monoclinic Si4GeC3 (Cm, no. 8) by PET-MAD-S 1.6 (machine-learned potential) => ΔE_mix vs. P63mc SiGe and P63mc SiC 396.0 meV atom⁻¹